r2SCAN + T-matrix and Boltzmann transport predicts that a palladium-on-carbon substitution (Pd_C) in 4H-SiC (4H polytype, hexagonal (h) C site, charge +2, no free-carrier scattering, 1e20 defects/cm³, averaged over directions) (remark: this method missed its lab check on dopants that give free carriers; the defect's scattering is probably a little low) has a LTC at room temperature with the defect modelled solely by changes in interatomic force constants of 200 W/m-K.
HSE06 (partly with r2SCAN force constants) + T-matrix and Boltzmann transport predicts that a silicon-on-gallium substitution (Si_Ga) in β-Ga2O3 (C2/m) (tetrahedral Ga site, charge +1, no free-carrier scattering, 1e20 defects/cm³, axes b < c < a) (remark: the same calculation in r2SCAN missed its lab check on dopants that give free carriers; the defect's scattering is probably a little low) has a lattice thermal conductivity κ_lat in the [100] direction at room temperature of 11.2 W/m-K, a κ_L along b at room temperature of 17.3 W/m-K and a phonon thermal conductivity normal to the (001) plane at room temperature of 15.0 W/m-K.
HSE06 (partly with r2SCAN force constants) + T-matrix and Boltzmann transport gives an antimony-on-aluminum substitution (Sb_Al) in α-Al2O3 (charge -2, Sb relaxed off the site, no free-carrier scattering, 1e20 defects/cm³, averaged over directions) (remark: the same calculation in r2SCAN missed its lab check on dopants that give free carriers; may not be converged in the phonon mesh; the change in the bonds probably reaches beyond the atoms calculated) a phonon thermal conductivity at room temperature with the defect's mass mismatch but unchanged force constants of 28.7 W/m-K.
r2SCAN + T-matrix and Boltzmann transport gives Re on In's site in zinc-blende InP (F-43m) (neutral, 1e20 defects/cm³) (remark: this method missed its lab check) a κ_lat at room temperature with boundary scattering (L = 20 nm) of 4.06 W/m-K, a κ_lat at room temperature with boundary scattering (L = 100 nm) of 9.51 W/m-K and a κ_lat at room temperature with boundary scattering (L = 1000 nm) of 20.7 W/m-K.
PBEsol (partly with r2SCAN force constants) + T-matrix and Boltzmann transport gives a lead-on-silicon substitution (Pb_Si) in zinc-blende GeSi (ordered model, neutral) (remark: the same calculation in r2SCAN missed its lab check; the real, disordered material conducts heat much less well) a lattice thermal conductivity (LTC) with 1 × 10^17 defects/cm^3 at room temperature of 107 W/m-K, a lattice thermal conductivity at room temperature for a defect concentration of 1 × 10¹⁸ cm⁻³ of 97.3 W/m-K, a lattice heat conductivity for 1 × 10¹⁹ defects per cubic centimeter at room temperature of 73.6 W/m-K, a lattice thermal conductivity (LTC) with 1 × 10^20 defects/cm^3 at room temperature of 37.6 W/m-K and a phononic thermal conductivity at room temperature with 1 × 10²¹ defects per cubic centimetre of 12.5 W/m-K.
r2SCAN + T-matrix and Boltzmann transport gives B on Zn's site in zinc-blende ZnSe (charge +1, no free-carrier scattering, 1e20 defects/cm³) (remark: this method missed its lab check on dopants that give free carriers; the defect's scattering is probably a little low) a LTC at room temperature with the defect modelled solely by changes in interatomic force constants of 14.8 W/m-K.
r2SCAN + T-matrix and Boltzmann transport predicts that Sb on Be's site in wurtzite BeO (P63mc) (charge +1, no free-carrier scattering, averaged over directions) (remark: this method missed its lab check on dopants that give free carriers; the defect's scattering is probably a little low) has a lattice thermal conductivity (LTC) with 1 × 10^17 defects/cm^3 at room temperature of 352 W/m-K, a lattice thermal conductivity at room temperature for a defect concentration of 1 × 10¹⁸ cm⁻³ of 342 W/m-K, a lattice heat conductivity for 1 × 10¹⁹ defects per cubic centimeter at room temperature of 275 W/m-K, a lattice thermal conductivity (LTC) with 1 × 10^20 defects/cm^3 at room temperature of 106 W/m-K and a phononic thermal conductivity at room temperature with 1 × 10²¹ defects per cubic centimetre of 18.9 W/m-K.
PBEsol (partly with r2SCAN force constants) + T-matrix and Boltzmann transport gives an interstitial boron atom (B_i) in cubic GaAs (charge +1, no free-carrier scattering, 1e20 defects/cm³) (remark: the same calculation in r2SCAN missed its lab check on dopants that give free carriers; the defect's scattering is probably a little low; from a small supercell, whose images affect the defect strongly) a lattice thermal conductivity at room temperature with defect scattering from force-constant changes only (defect mass neglected) of 18.8 W/m-K.
PBEsol (partly with r2SCAN force constants) + T-matrix and Boltzmann transport gives an interstitial nitrogen atom (N_i) in diamond (C) (charge -1, no free-carrier scattering) (remark: the same calculation in r2SCAN missed its lab check on dopants that give free carriers; from a small supercell, whose images affect the defect strongly) a lattice thermal conductivity (LTC) with 1 × 10^17 defects/cm^3 at room temperature of 2310 W/m-K, a lattice thermal conductivity at room temperature for a defect concentration of 1 × 10¹⁸ cm⁻³ of 2230 W/m-K, a lattice heat conductivity for 1 × 10¹⁹ defects per cubic centimeter at room temperature of 1770 W/m-K, a lattice thermal conductivity (LTC) with 1 × 10^20 defects/cm^3 at room temperature of 889 W/m-K and a phononic thermal conductivity at room temperature with 1 × 10²¹ defects per cubic centimetre of 384 W/m-K.
r2SCAN + T-matrix and Boltzmann transport predicts that an arsenic-on-nitrogen substitution (As_N) in zinc-blende BN (charge +2, no free-carrier scattering) (remark: this method missed its lab check on dopants that give free carriers; the defect's scattering is probably a little low; rough, as its electronic state depends on the k-points; the force constants are rough) has a lattice thermal conductivity (LTC) with 1 × 10^17 defects/cm^3 at room temperature of 807 W/m-K, a lattice thermal conductivity at room temperature for a defect concentration of 1 × 10¹⁸ cm⁻³ of 757 W/m-K, a lattice heat conductivity for 1 × 10¹⁹ defects per cubic centimeter at room temperature of 551 W/m-K and a lattice thermal conductivity (LTC) with 1 × 10^20 defects/cm^3 at room temperature of 227 W/m-K.
HSE06 (partly with r2SCAN force constants) + T-matrix and Boltzmann transport gives a beryllium-on-boron substitution (Be_B) in c-BAs (charge -1, no free-carrier scattering) (remark: the same calculation in r2SCAN missed its lab check on dopants that give free carriers) a lattice thermal conductivity (LTC) with 1 × 10^17 defects/cm^3 at room temperature of 1610 W/m-K, a lattice thermal conductivity at room temperature for a defect concentration of 1 × 10¹⁸ cm⁻³ of 1510 W/m-K, a lattice heat conductivity for 1 × 10¹⁹ defects per cubic centimeter at room temperature of 968 W/m-K, a lattice thermal conductivity (LTC) with 1 × 10^20 defects/cm^3 at room temperature of 316 W/m-K and a phononic thermal conductivity at room temperature with 1 × 10²¹ defects per cubic centimetre of 107 W/m-K.
HSE06 (partly with r2SCAN force constants) + T-matrix and Boltzmann transport predicts that an oxygen-on-nitrogen substitution (O_N) in beta-Si3N4 (2c (on the threefold axis) N site, charge +1, no free-carrier scattering, 1e20 defects/cm³, averaged over directions) (remark: the same calculation in r2SCAN missed its lab check on dopants that give free carriers; the defect's scattering is probably a little low; this method makes the pure crystal's conductivity far too high) has a κ_lat at room temperature with boundary scattering (L = 20 nm) of 23.8 W/m-K, a κ_lat at room temperature with boundary scattering (L = 100 nm) of 60.7 W/m-K and a κ_lat at room temperature with boundary scattering (L = 1000 nm) of 129 W/m-K.
r2SCAN + T-matrix and Boltzmann transport predicts that a phosphorus-on-nitrogen substitution (P_N) in wurtzite AlN (neutral, 1e20 defects/cm³, averaged over directions) (remark: this method missed its lab check) has a κ_lat at room temperature with boundary scattering (L = 20 nm) of 29.5 W/m-K, a κ_lat at room temperature with boundary scattering (L = 100 nm) of 63.2 W/m-K and a κ_lat at room temperature with boundary scattering (L = 1000 nm) of 113 W/m-K.
r2SCAN + Boltzmann transport (3- and 4-phonon scattering) gives rock-salt MgO (remark: not checked against measurements) an isotopically pure lattice thermal conductivity at room temperature of 61.0 W/m-K.
HSE06 (partly with r2SCAN force constants) + T-matrix and Boltzmann transport gives an interstitial copper atom (Cu_i) in zinc-blende GaP (charge +1, no free-carrier scattering, 1e20 defects/cm³) (remark: the same calculation in r2SCAN missed its lab check on dopants that give free carriers; the defect's scattering is probably a little low; may not be converged in the phonon mesh) a κ_lat at room temperature with boundary scattering (L = 20 nm) of 6.21 W/m-K, a κ_lat at room temperature with boundary scattering (L = 100 nm) of 12.5 W/m-K and a κ_lat at room temperature with boundary scattering (L = 1000 nm) of 22.1 W/m-K.
PBEsol (partly with r2SCAN force constants) + T-matrix and Boltzmann transport predicts that an yttrium-on-gallium substitution (Y_Ga) in wurtzite GaN (P63mc) (neutral, 1e20 defects/cm³, averaged over directions) (remark: the same calculation in r2SCAN missed its lab check; from a small supercell, whose images affect the defect strongly) has a κ_lat at room temperature with boundary scattering (L = 20 nm) of 17.1 W/m-K, a κ_lat at room temperature with boundary scattering (L = 100 nm) of 39.4 W/m-K and a κ_lat at room temperature with boundary scattering (L = 1000 nm) of 73.1 W/m-K.